When NbCo<sub>3</sub> (space group R-3m) is calculated with PBEsol+DMFT, the largest lasting moment of a d shell in the paramagnet is 0.251 μB, the largest instantaneous moment of a d shell is 1.734 μB and the mass enhancement of the quasiparticles is 1.517.
When titanium replacing hafnium (site 1 of 2) in Hf<sub>2</sub>ZrVSe<sub>8</sub> (space group P2/m) (1 in 4) is calculated with PBEsol+DMFT, the largest lasting moment of a d shell in the paramagnet is 1.204 μB and the largest instantaneous moment of a d shell is 2.068 μB.
We ran PBEsol+DMFT on Ta<sub>2</sub>WCo<sub>12</sub> (space group I4/m) and found that its largest lasting moment of a d shell in the paramagnet is 0.381 μB, its largest instantaneous moment of a d shell is 1.491 μB and its mass enhancement of the quasiparticles is 1.667.
When manganese replacing nickel in double perovskite Ca<sub>2</sub>NiWO<sub>6</sub> (1 in 4) is calculated with PBEsol+DMFT, the largest lasting moment of a d shell in the paramagnet is 4.764 μB and the largest instantaneous moment of a d shell is 4.788 μB.
We ran PBEsol+DMFT on Co<sub>3</sub>BSn (space group Pm-3m) and found that its largest lasting moment of a d shell in the paramagnet is 0.222 μB and its largest instantaneous moment of a d shell is 1.399 μB.
We ran PBEsol+DMFT on Y<sub>2</sub>Co<sub>2</sub>Ga (space group P4/mbm) and found that its largest lasting moment of a d shell in the paramagnet is 0.371 μB and its largest instantaneous moment of a d shell is 1.464 μB.
When a (0001)-oriented surface of Co<sub>2</sub>Sn<sub>3</sub> (space group P6<sub>3</sub>/mmc) (6.3 Å film) is calculated with PBEsol+DMFT, the largest lasting moment of a d shell in the paramagnet is 0.191 μB, the largest instantaneous moment of a d shell is 1.387 μB and the mass enhancement of the quasiparticles is 1.380.
When neutral manganese on the tin site in Ba<sub>3</sub>MnSn<sub>2</sub>O<sub>9</sub> (space group P-3m1) (30-atom cell) is calculated with PBEsol+DMFT, the largest lasting moment of a d shell in the paramagnet is 3.041 μB and the largest instantaneous moment of a d shell is 3.236 μB.